First-principles data

dielectric-dependent PBE0 run on amorphous SiZrO4 on InGaSb2 (remark: a learned potential made the glass; this method failed its lab check) finished: computed insulator band gap = 7.308 eV
dielectric-dependent PBE0 run on SiGe₃ channel with an a-Al₂Ti₂O₇ dielectric (remark: a learned potential made the glass; this method failed its lab check) finished: computed insulator band gap = 5.571 eV
dielectric-dependent PBE0 run on 4H-SiC channel with an a-Al₂Ca₂O₅ dielectric (remark: a learned potential made the glass) finished: computed insulator band gap = 6.349 eV
dielectric-dependent PBE0 run on amorphous Hf0.6Sc0.4O1.31N0.33 on 4H-SiC (remark: a learned potential made the glass) finished: computed insulator band gap = 4.583 eV
dielectric-dependent PBE0 run on 4H-SiC channel with an a-Hf₀.₆Ga₀.₄O₁.₁N₀.₄₇ dielectric (remark: a learned potential made the glass) finished: computed insulator band gap = 4.315 eV
dielectric-dependent PBE0 run on 1L-WS₂ channel with an a-LaO₁.₀₉N₀.₂₇ dielectric (remark: a learned potential made the glass; this method failed its lab check) finished: computed insulator band gap = 3.208 eV
dielectric-dependent PBE0 run on GaN channel with an a-BeTiO₃ dielectric (remark: a learned potential made the glass) finished: computed insulator band gap = 5.200 eV
dielectric-dependent PBE0 run on Ge channel with an a-Ti₀.₆Hf₀.₄O₂ dielectric (remark: a learned potential made the glass; this method failed its lab check) finished: computed insulator band gap = 4.914 eV
dielectric-dependent PBE0 run on 4H-SiC channel with an a-Be₀.₇La₀.₃O₁.₁₅ dielectric (remark: a learned potential made the glass) finished: computed insulator band gap = 6.578 eV
dielectric-dependent PBE0 run on amorphous Si0.8Al0.2O1.9 on InGaAs2 (remark: a learned potential made the glass; this method failed its lab check) finished: computed insulator band gap = 8.977 eV
dielectric-dependent PBE0 run on amorphous Hf0.6Zr0.4O2 on 4H-SiC (remark: a learned potential made the glass) finished: computed insulator band gap = 5.797 eV
dielectric-dependent PBE0 run on Si channel with an a-HfSiO₄ dielectric (remark: a learned potential made the glass; this method failed its lab check) finished: computed insulator band gap = 7.560 eV